Calculations on Ca2PtGaO6 (space group R-3) with GGA-PBEsol yield a formation energy of -1.91 eV per atom.